Computed values

Task: estimate the DFT-r2SCAN result for N substituting for O near the a-HfO2/a-In2O3 interface (at a depth of 0.6 Å in amorphous In2O3 from interface 1) (remark: one site in one model; one charge is only metastable; the glass itself may hold the carrier; includes a wider rearrangement of the stack; an unsure charge correction; the same calculation in HSE06 missed its lab check).
Answer: (+5/+4) charge transition level above the VBM of amorphous In2O3 1.64 eV and (+5/+2) charge transition level above the VBM of amorphous In2O3 1.40 eV